1. amorphous SiO2 with 4.1 OH/nm², reaction O-H* + HfCl4 → O-HfCl3* + HCl at a full inhibitor layer of bis(dimethylamino)dimethylsilane (bound by SiMe2(NMe2)2 + H* → SiC4H12N* + C2H7N; 2.1 per nm²), less one molecule per cell,, 1.45 nm² surface unit cell: r2SCAN+rVV10 (remark: not checked against measurements; an unconfirmed saddle; one patch of a glass that a learned potential made; the reference layer relaxed to a lower form; the slab has a lower form) transition-state energy referenced to the reactants at infinite separation -0.45 eV, barrier height measured from the adsorbed state 0.71 eV, inhibitor-induced shift in transition-state energy (inhibited minus uninhibited surface, each at its best site) 0.28 eV